Calculated properties

HISS run on interstitial C near the interface of SiO2 on the polar faces of 4H-SiC, 4.5 Å into the amorphous SiO2 from interface 2, the C face, (000-1), of 4H-SiC against SiO2, bonded to 1 O + 1 Si at charge +2, bonded to 1 O + 2 Si at charge -2, Fermi level at the VBM of 4H-SiC, against graphite (remark: one site in one model; includes a wider rearrangement of the stack; not checked against measurements) finished: formation energy (charge +1) = 3.89 eV, formation energy (charge 0) = 4.56 eV
B2GP-PLYP-D3(BJ)//ωB97X-D3(BJ) run on reaction SF3Cl(g) → SF3(g) + Cl(g) (remark: not checked against measurements) finished: bond dissociation energy at 0 K = 2.24 eV
DFT-PBEsol run on diamond cubic elemental silicon, N–vacancy defect pair (N(Si)–V(Si)), in the lowest-lying minimum on its diffusion path (remark: the same calculation in r2SCAN missed its lab check) finished: relaxation volume (charge 0) = -37.0 Å³
PBEsol on HSE06 geometries run on Si(110)–SiO2 interface, interstitial H (charge -1; 0.1 Å into the Si from the interface; nearest its centre are H at 0.0 Å, Si at 1.5 Å and O at 2.3 Å) in a stack (remark: atoms' shifts narrowly missed their lab check; one small model of the interface) finished: initial-state Si 2p binding-energy shift caused by the defect (one atom 3.1 Å from the defect's centre, the higher in value of 2 sorts there) = -0.28 eV, initial-state O 1s binding-energy shift caused by the defect (one atom 3.2 Å from the defect's centre) = -0.24 eV, initial-state O 1s binding-energy shift caused by the defect (one atom 3.4 Å from the defect's centre) = -0.35 eV, initial-state Si 2p binding-energy shift caused by the defect (one atom 3.4 Å from the defect's centre) = -0.71 eV, initial-state O 1s binding-energy shift caused by the defect (one atom 3.5 Å from the defect's centre) = -0.33 eV, initial-state Si 2p binding-energy shift caused by the defect (one atom 3.5 Å from the defect's centre) = -0.37 eV